Simulation summary

P63/mmc Nb4AlC3(0001) on I41/amd YSi2(001) by r2SCAN+rVV10 => W_sep 3.92 J/m^2, shortest interfacial contact distance 2.51 Å, CPD 0.01 eV
Pbca PdSe2(001) on P21/c NdS2(100) by r2SCAN+rVV10 => W_sep 0.59 J/m^2, shortest interfacial contact distance 3.29 Å, dipole-induced potential shift at the interface -0.38 eV